Computed values

r2SCAN run on TaGa2 (I41/amd) finished: formation enthalpy = -0.17 eV atom⁻¹
r2SCAN run on AuInO2 (P63/mmc) finished: ρ = 9.68 g cm⁻³, cohesive energy = 4.05 eV atom⁻¹
the Boltzmann equation for a metal (r2SCAN, scaled by Ziman's formula, with PBEsol's spin-orbit correction) run on ScHfN2 (R-3m) finished: phonon-limited electrical resistivity at 77 K from the Ziman formula = 0.76 μΩ-cm
strained cells' levels (r2SCAN, without spin-orbit coupling) run on CuCd2GaTe4 (I-42m) finished: deformation potential constant for holes = 2.0 eV
HSE06 run on CaLu2O4 (Fd-3m) finished: calculated band gap E_g = 5.41 eV
r2SCAN run on NaCl-type GaTe finished: ρ = 6.52 g cm⁻³, ΔE vs. competing phases = 229 meV/atom, cohesive energy = 2.77 eV atom⁻¹, D(E_F) = 0.37 per eV per atom [experiment: GaTe (monoclinic, C2/m): density = 5.44 g/cm³]
r2SCAN run on G-phase Mg6Ni16Ge7 finished: hyperbolic window width ΔE = 0.00 eV, minimum principal-axis plasma energy ħω_p,min = 2.43 eV, intermediate-to-maximum principal plasma frequency ratio = 1, reflectivity difference ΔR between polarisations at λ = 633 nm = 0 points, imaginary part of the interband dielectric function averaged over 800–2500 nm = 49.9
r2SCAN run on Ti3MoGa2 (Cmmm) finished: net magnetic moment μ = 0.00 μB per atom